First-principles data

crystal	space group	system	method	remark	result
intermetallic LuNi2	Fd-3m	at the lattice parameters of ScNi2	DFT-r2SCAN	without LO-TO splitting	highest-frequency Γ mode without LO–TO splitting 337 cm-1
Al4Se4TeS	Pmm2	(100) in-plane biaxial strain of -1.5%	mBJ	-	theoretical band-gap energy 3.08 eV